DFT results

r2SCAN+rVV10 run on Zn3SeS2 in Cc finished: K_0 = 76 GPa
RPBE run on CaHf2Ir3 in P4/mmm, (001) surface finished: CO adsorption energy (RPBE) = -1.042 eV
r²SCAN run on dysprosium iridium boride DyIr6B4 in #47 finished: formation energy per atom = -0.4 eV per atom
r2SCAN+rVV10 run on Ge12OSb14Te32 in #1, spin-paired calculation finished: average volume per atom = 31 Å³/atom
the study of doping limits (r2SCAN+rVV10, against HSE06's band edges) run on S2Sb2Te in #160 finished: n-type Fermi-level pinning position below the conduction band edge = 0.513 eV, E_F − E_V at the p-type doping limit = 0.42 eV
r²SCAN run on Ce2W2Si2C in C2/m finished: largest local moment = 0.77 μB, magnetization = 0.00 T, Fermi-level spin polarization magnitude = 0.00 %, energy gain of the FM state over the most stable alternative spin configuration = -7 meV per magnetic atom
DD-RSH-CAM with spin-orbit coupling run on calcium zinc telluride CaZn2Te3 in #9 finished: computed bandgap = 2.8 eV
r2SCAN+U run on calcite-type BFeO3 in #167, neutral missing Fe atom finished: M_tot(with vacancy) − M_tot(pristine) = 2 μB
r²SCAN run on Ag8CuHg4Ge3O16 in P1, (011) surface finished: surface energy per unit area = 0.3 J m-2
r²SCAN run on intermetallic La5Tl2Bi2 in #64 (remark: the magnetic order is undecided) finished: net magnetization = 0.1 Bohr magnetons per atom
r²SCAN run on inverse spinel O4SnZn2 in #74, interstitial Cu atom finished: ΔV_rel(Cu_i) = 16.8 Å^3, total magnetic moment of the cell with one extra Cu atom relative to the pristine cell = 0.00 μB
r2SCAN+rVV10 run on Ag2GeHgSe3Te in #8 finished: density = 6.53 g/cc, energy above the convex hull of competing phases = 30 meV/atom, cohesive energy (E_coh) = 2.90 eV per atom
r²SCAN run on iron boride FeB in #63, (111) surface finished: meta-GGA (r2SCAN) adsorption energy for *O = -0.737 eV
r2SCAN+rVV10 run on Ga3SiCN3 in Pmn21 finished: electron effective mass m* = 0.28 m0
r²SCAN run on thallium molybdenum oxide Tl2MoO4 in #5 finished: net magnetization = 0.0 Bohr magnetons per atom
r2SCAN+rVV10 run on barium palladium antimonide BaPd3Sb in #74, (013) surface finished: surface energy per unit area = 1.1 J m-2